Within transition-state theory on r2SCAN+rVV10, one H2 molecule in porous organosilicate glass (SiCOH) with two methyl groups to three Si (modelled as Si27C18O45H54) (at one cell's bottleneck, centred 2.78 Å from the nearest atom of the undisturbed glass, closest contact H to H 2.83 Å) (remark: not checked against measurements; the glass is a bond-switching model; may be far too high, as there is hardly a barrier; a lower path may be missing; uncertain by an order of magnitude or more; a real film may be far more permeable) is found to have a log10 of the permeability in mol/(m s Pa) (that cell's, dilute gas, 25 °C) of -11.3, a log10 of the permeability in mol/(m s Pa) (that cell's, dilute gas, 200 °C) of -11.3 and a log10 of the permeability in mol/(m s Pa) (that cell's, dilute gas, 400 °C) of -11.1. Within r2SCAN+rVV10, HfF4 adsorbed on OH-terminated 4H-SiC(0001), with one OH on each top Si atom (coverage 1.02 per nm², intact) (remark: an idealized termination) is found to have a net Bader charge on the adsorbate of -0.08 e and a vacuum level shift on adsorption of 1.65 eV. An ordered monolayer of the phosphonic acid C11H25O3P (R-PO(OH)2 → RPO3H* + H*, R = undecyl, H* on a surface anion) on bare monoclinic HfO2(-111) (2.29 molecules per nm², 1 per cell) was studied in rev-vdW-DF2 (remark: this kind of calculation missed its lab check; such changes were mostly too negative; protons moved, so the layer isn't quite the equation's product), where its change in work function on coating (the step in the vacuum level, with no band bending) equals -1.36 eV. Within r2SCAN meta-GGA, one H substituting for O in amorphous In-Ga-Zn oxide (In:Ga:Zn = 4:1:1) (charge +1, with H bonded to Ga at 1.69 Å, Ga at 1.93 Å, In at 2.42 Å, and 2.60 Å from the nearest O) (remark: a learned potential made the glass; this method's wavenumbers just missed their lab check) is found to have a highest harmonic wavenumber of H of 1465 cm-1 and a Bader charge of H of -0.52 e. The removal of one surface atom as InH3(g) on H/InP(110) with 4.1 H atoms nm⁻² adsorbed on the originally clean surface (1.47 nm² cell) was studied in HSE06//r2SCAN+rVV10 (remark: not checked against measurements; an upper bound), where its removal energy (at the easiest site found, with any ligands taken from the surface) equals 5.32 eV. Within RPBE-D3//r2SCAN+rVV10, AlMe3 adsorbed on fluorinated MgO(111), with 13.1 bridging F per nm² (coverage 1.09 per nm², intact) (remark: not checked against measurements) is found to have an adsorption energy (against half a free Al2Me6 molecule) of -0.11 eV. the decomposition of adsorbed SiH3N(C(CH3)(NCH3))(CH3) to adsorbed SiH2N(C(CH3)(NCH3))(CH3) and adsorbed H over Ru(10-15) was studied in RPBE//rev-vdW-DF2 (remark: not checked against measurements), where its reaction energy (each species adsorbed separately) equals -0.34 eV. the isolated neutral Rh–Ba diatomic system (lowest electronic state found, head-on collision, by centre-of-mass energy) was studied in scalar-relativistic Hartree-Fock (remark: not checked against measurements), where its distance of closest approach (at 3 eV) equals 1.934 Å, its distance of closest approach (at 10 eV) equals 1.695 Å, its distance of closest approach (at 30 eV) equals 1.473 Å, its distance of closest approach (at 100 eV) equals 1.217 Å, its distance of closest approach (at 300 eV) equals 0.983 Å and its distance of closest approach (at 1000 eV) equals 0.723 Å. Within r2SCAN meta-GGA, C on Si's site next to interstitial H in alpha-quartz SiO2 [P3221] (in its lowest form at each charge) (remark: not checked against measurements) is found to have a lowest principal value of the elastic dipole (positive if it expands the crystal) (charge +1, Fermi level at the valence band top) of -6.5 eV, a middle principal value of the elastic dipole (positive if it expands the crystal) (charge +1, Fermi level at the valence band top) of -5.9 eV and a highest principal value of the elastic dipole (positive if it expands the crystal) (charge +1, Fermi level at the valence band top) of 2.8 eV. Hf0.5Zr0.5O2 in the tetragonal P42/nmc phase with 6.25% yttrium and 6.25% tantalum substitution on the cation sublattice (clamped to the polar phase's (001) plane at 0% biaxial strain, in its own lowest orientation, one quasi-random Hf14Zr14Y2Ta2O64 cell) was studied in r2SCAN+rVV10, where its mean Bader charge of Y equals 2.26 e, its mean Bader charge of Hf equals 2.73 e, its mean Bader charge of Zr equals 2.70 e, its mean Bader charge of Ta equals 3.01 e and its mean Bader charge of O equals -1.35 e. Within ωB97X-D3(BJ), the transition state of the gas-phase ligand exchange Mo(CH2CHCH2)Cp(CO)2 + AlH3 → MoH(CH2CHCH2)(CO)2 + AlH2Cp (singlet path, step 1 of 2) is found to have a magnitude of the imaginary frequency of 236 cm-1, a Mo-Al distance (additional bond between the two reactants) of 3.09 Å, a Mo-Al Mayer bond order (additional bond between the two reactants) of 0.17 and a total Hirshfeld charge on the first reactant's atoms of 0.20 e. a freestanding ZrO2 membrane with (111) faces and 5 cation layers, derived from the polar oIII polymorph (Pca2_1) (polar axis c, with 4 × (O replaced by 2 F) on each face per 46 Å² cell) was studied in one-shot HSE06 on r2SCAN+rVV10 orbitals and geometries (remark: not checked against measurements), where its energy of the crystal that it was cut from relative to the bulk monoclinic (P21/c) phase equals 62.4 meV per cation and its change in ionisation energy from the bare film (from the bulk band edge, mean of both faces) equals 1.43 eV. the gas-phase reaction Ti(C5Me5)Et3 → Ti(C5Me5)Et2 + Et was studied in r2SCAN-D4//PBE0-D3(BJ), where its bond dissociation enthalpy at 298 K equals 195.9 kJ/mol. Si–N bond cleavage in Si(NH2)3-NH2 (a silicon nitride cluster model) by HF2⁻ with NH4⁺ in aqueous solution (3 further explicit waters, etchant at 1 mol/L, its parts already together, associative path) was studied in r2SCAN-D4/SMD//B3LYP-D4 (remark: this method missed its lab check), where its Gibbs energy of the reactant complex relative to the separated reactants (25 °C) equals -2.5 kJ/mol, its Gibbs energy of the first transition state relative to the separated reactants (Si-F forms, 25 °C) equals 17.4 kJ/mol, its Gibbs energy of the first intermediate relative to the separated reactants (adduct, 25 °C) equals -37.1 kJ/mol, its Gibbs energy of the second transition state relative to the separated reactants (H transfer, 25 °C) equals -33.2 kJ/mol, its Gibbs energy of the second intermediate relative to the separated reactants (adduct, 25 °C) equals -43.2 kJ/mol and its Gibbs energy of the third transition state relative to the separated reactants (Si-N breaks, 25 °C) equals -18.0 kJ/mol. Within PBEsol ΔSCF on r2SCAN+rVV10 geometries, a C atom (in C4H4; bonded to H and C, and to 2 W of the surface) of reacted thiophene (split into C4H4 (on W) and S (on W)) on bare W(110) (coverage 0.88 per nm²) (remark: its lab check passed, but had no case like this; other products may be lower) is found to have a core-level C 1s binding energy (from the Fermi level, calibrated to one measured line) of 283.07 eV. An O atom (bonded to 3 In; 3.63 Å from the defect) at interstitial H (charge +1; as a hydroxyl; nearest metals In at 2.6 Å, In at 2.6 Å, In at 2.6 Å, In at 3.1 Å and In at 3.5 Å) in amorphous-phase In2O3 was studied in r2SCAN meta-GGA (remark: not checked against measurements; a learned potential made the glass; without the cell's charged background, about 0.2 eV higher per unit of positive charge; with the core hole its sign may differ), where its initial-state O 1s binding-energy shift (relative to its element's mean in the defect-free film) equals -0.54 eV and its initial-state O 1s binding-energy shift (relative to the same atom without the defect) equals -0.09 eV. The Al_i defect in Al3Zr [I4/mmm] (D023 structure) was studied in RPBE + dilute-defect thermodynamics (remark: not checked against measurements; a host atom left its site as it relaxed), where its effective formation energy at low temperature (stoichiometric crystal) equals 2.19 eV. SiMe2(NMe2)2 adsorbed on fluorinated β-Ga2O3(010), with 2.9 terminal F and 8.7 bridging F per nm² (coverage 0.73 per nm², intact) was studied in HSE06-D3//r2SCAN+rVV10 (remark: not checked against measurements; the surface is metastable, as it has a lower form), where its adsorption energy (negative if bound) equals -2.22 eV. Within transition-state theory on r2SCAN+rVV10, the reaction [C4H9S]* + HfCl4 → Cl* + [C4H9S]HfCl3 at a full inhibitor layer of butanethiol (bound by BuSH + OH* → C4H9S* + H2O; 5.6 per nm²) on Cu2O(100) with 5.6 bridging OH per nm² (a model of copper's native oxide) (1.43 nm² cell, gas at 10 Pa) (remark: not checked against measurements; from a constrained structure, not a true saddle; the final products' energy is unknown; with estimated vibrations) is found to have a log10 of the net rate per site in s⁻¹, ignoring competing reactions (150 °C) of -38.6, a log10 of the net rate per site in s⁻¹, ignoring competing reactions (250 °C) of -31.2 and a log10 of the net rate per site in s⁻¹, ignoring competing reactions (350 °C) of -26.2. Sr interstitial in hydrogenated amorphous silicon carbonitride (a-SiCN:H, 39 at.% H) (charge +2, mean over cells' lowest sites) was studied in r2SCAN meta-GGA (remark: this method missed its lab check; the glass is a bond-switching model), where its distance from Sr to its nearest atom equals 2.49 Å. Al impurity in MoSi2 [I4/mmm] (rich limits set by the pure elements or spontaneous vacancies, ignoring other compounds) was studied in optB86b-vdW on r2SCAN geometries (remark: not checked against measurements; may not be converged with the cell's size; this route is in doubt), where its equilibrium activation energy of diffusion as an interstitial, from its most stable site (Mo-rich) equals 6.35 eV and its equilibrium activation energy of diffusion as an interstitial, from its most stable site (Si-rich) equals 5.66 eV. Pbcn-phase HfO2 with Al substituting 6.25% of the cations, compensated by O vacancies at 1.56% of O sites (clamped to the polar phase's (001) plane at -1% biaxial strain, in its own lowest orientation, one quasi-random Hf30Al2O63 cell) was studied in r2SCAN meta-GGA (remark: not checked against measurements), where its shortest edge of the pseudocubic cell equals 4.960 Å, its middle edge of the pseudocubic cell equals 5.191 Å and its longest edge of the pseudocubic cell equals 5.639 Å. Within HSE06//r2SCAN+rVV10, the reaction 1/2 H2(g) → H(surface) on H/Si(111), coverage 5.2 H nm⁻², adsorbed on the clean 2×2 adatom/rest-atom reconstruction (1.53 nm² cell) (remark: r2SCAN+rVV10 missed its lab check on metals; a rebuilt layer, which a real surface needn't reach) is found to have a mean reaction energy (from zero up to this coverage) of -0.99 eV and a mean reaction energy (from 3.9 per nm² up to this coverage) of -1.08 eV. a parallel bilayer of MoS2 in AbA AbA stacking (under a vertical pressure of 1 GPa, sites lettered from the bottom, anions in capitals) was studied in rev-vdW-DF2 (remark: not checked against measurements; sensitive to the choice of valence shells), where its energy (enthalpy) relative to AbA BcB stacking equals 104.01 meV per unit cell and its interlayer spacing between the facing atomic planes equals 3.502 Å. Within HSE06-D3(BJ)//r2SCAN+rVV10, a neutral Sb atom on Si's site in Cl-terminated Si(001)-(2×1) (2.36 nm² cell) (remark: r2SCAN+rVV10 missed its lab check; its electronic state is in doubt) is found to have a segregation energy from the ninth atomic layer to the top atomic layer (negative if favourable) of 0.35 eV, a segregation energy from the ninth atomic layer to the second atomic layer (negative if favourable) of -0.04 eV, a segregation energy from the ninth atomic layer to the third atomic layer (between the dimer rows) (negative if favourable) of -0.02 eV, a segregation energy from the ninth atomic layer to the third atomic layer (under a dimer row) (negative if favourable) of 0.08 eV, a segregation energy from the ninth atomic layer to the fourth atomic layer (between the dimer rows) (negative if favourable) of -0.07 eV and a segregation energy from the ninth atomic layer to the fourth atomic layer (under a dimer row) (negative if favourable) of 0.11 eV. CH3CH(CH3)NC(CH2)NCH(CH3)CH3 on Si-terminated NiSi2(111) was studied in rev-vdW-DF2 (remark: this method missed its lab check), where its formation energy (against CH4(g), NH3(g) and H2(g)) equals 5.71 eV. the reactant complex of the gas-phase protolysis MoF6 + (CH3)3CNH2 → Mo((CH3)3CNH)F5 + HF (singlet) was studied in ωB97X-D3(BJ), where its entropy at 298 K and 1 bar relative to the separated reactants equals -175.5 J/(mol K) and its total Hirshfeld charge on the first reactant's atoms equals -0.26 e. B3-type GaN with cation-site occupancies of 12.5% Mg and 12.5% Zr (stress-free, one quasi-random Ga36Mg6Zr6N48 cell) was studied in DFT (PBEsol) (remark: not checked against measurements), where its energy relative to the wurtzite phase equals 16.4 meV per formula unit. One CO2 molecule in a-SiN:H with 20 at.% H (Si44N62H26 model) (at one cell's lowest site, centred 2.11 Å from the nearest atom of the undisturbed glass, closest contact O to H 2.07 Å, at rest) was studied in r2SCAN+rVV10 (remark: the glass is a bond-switching model; for the intact gas, which may also react with the glass), where its Bader charge of the molecule equals -0.07 e, its longest bond length in the molecule equals 1.172 Å, its largest displacement of an atom of the glass equals 0.57 Å and its strain energy of the glass equals 0.12 eV. Within r2SCAN meta-GGA, an O atom (bonded to 1 Ga and 3 Zn; 3.63 Å from the defect) at interstitial H (charge -1; as a hydroxyl; nearest metals Ga at 2.3 Å, Zn at 2.5 Å, Zn at 2.8 Å, Zn at 2.9 Å and Zn at 3.0 Å) in amorphous oxide of Ga and Zn in the atomic ratio 1:1 (remark: not checked against measurements; a learned potential made the glass; metals trap two of the electrons, and in HSE06 such forms are almost never as stable as charge +1; includes a lasting rearrangement of the glass; without the cell's charged background, about 0.2 eV higher per unit of positive charge; with the core hole its sign may differ) is found to have an initial-state O 1s binding-energy shift (relative to its element's mean in the defect-free film) of 0.15 eV and an initial-state O 1s binding-energy shift (relative to the same atom without the defect) of -0.13 eV. Within r2SCAN meta-GGA, an O atom (bonded to 2 In and 1 Zn; 3.13 Å from the defect) at an O vacancy holding one H (charge -1; as H on metal; the missing O was bonded to 1 Ga and 3 Zn; nearest metals Zn at 1.8 Å, Zn at 1.9 Å, Zn at 2.0 Å, Ga at 3.0 Å and In at 3.3 Å) in amorphous-phase InGaZnO4 (remark: such values missed their lab check; a learned potential made the glass; it may ionize in a larger cell; metals trap two of the electrons, and in HSE06 such forms are almost never as stable as charge +1) is found to have a quadrupole coupling C_Q of ¹⁷O of 4.34 MHz and a field-gradient asymmetry η of 0.41. The initial uptake of (ethylcyclopentadienyl)(pyrrolyl)ruthenium after the inhibitor (dimethylamino)trimethylsilane (100 Pa; a full layer wherever it stays) on clean Cu(111) vs. SiOCH modelled as methylated a-SiO2 with 2.8 Si-CH3/nm² and 1.4 OH/nm² (precursor at 10 Pa) was studied in transition-state theory on r2SCAN+rVV10 (no better than guessing on published processes) (remark: this method missed its lab check on sticking probabilities; first steps on ideal surfaces, not a film's selectivity; one patch of a glass that a learned potential made; the limits are for a further step that takes 1 s or no time; the slab may have a lower form; this approach missed its lab check on selectivity; uptake on Cu(111) may be too high; uptake on SiOCH is rough), where its lower limit of log10 of the uptake rate on Cu(111) over that on SiOCH (250 °C) equals 12.3 and its upper limit of log10 of the uptake rate on Cu(111) over that on SiOCH (250 °C) equals 15.2.